Computed values

Task: estimate the r²SCAN+rVV10 result for HF-adsorbed rutile SnO2(110) (surface density 4.7 HF nm⁻², no preadsorbed species) (simulation cell with a 1.29 nm² cross-section parallel to the surface) (remark: from a provisional projection; sensitive to the slab's thickness).
Answer: mean ICOHP for H-O pairs where the added H binds to 1 O -9.06 eV and ICOBI_avg (H–O) for added H with 1 H–O bonds 0.72